{"formula": "Ca4HfAs4", "sg": "C2/m", "xc": "DFT (r2SCAN)", "net spin moment [Bohr magnetons per atom]": 0.0}
{"formula": "Ga5TiO4", "sg": "P63/mmc", "xc": "DFT (r2SCAN)", "remark": "the magnetic order is undecided", "net spin moment [Bohr magnetons per atom]": 0.0}
{"formula": "CoAlCrBSe6", "sg": "P-3", "xc": "r²SCAN+rVV10", "remark": "the magnetic order is undecided", "net spin moment [Bohr magnetons per atom]": 0.3}
{"formula": "indium monoselenide", "sg": "P42/m, #84", "xc": "r²SCAN+rVV10", "net spin moment [Bohr magnetons per atom]": 0.0}
{"formula": "Au2MoCO6", "sg": "P-1, #2", "xc": "r²SCAN+rVV10", "net spin moment [Bohr magnetons per atom]": 0.0}
{"formula": "CsVN2", "sg": "Fd-3m", "xc": "r²SCAN+rVV10", "net spin moment [Bohr magnetons per atom]": 0.0}
{"formula": "AlRuO4", "sg": "P21/c, #14", "xc": "DFT (r2SCAN)", "net spin moment [Bohr magnetons per atom]": 0.0}
{"formula": "SrLaFeTcO6", "sg": "P4/mmm, #123", "xc": "r²SCAN+U", "net spin moment [Bohr magnetons per atom]": 0.0}